DFT results

GGA-PBE gives a palladium-for-cobalt substitution (Pd_Co) in CoCuGe₂ in Pmn2₁ (25% Pd substitution) a density of states N(E) averaged over approximately EF ± 0.4 eV of 0.400 states/eV per atom. GGA-PBE gives Sc substituting for Hf in HfTi3Si4 in Pm (1 in 4) a substitutional energy of 0.09 eV. PET-OMAD-S+D3(BJ) (machine-learned potential) predicts that In₃Ga₂As₅ in Imm2 has a B0 of 62 GPa. GGA-PBEsol gives Zn₃S₂Se (112̄0) in R3m (3.9-Å-thick slab) a CBM depth below vacuum of 3.19 eV.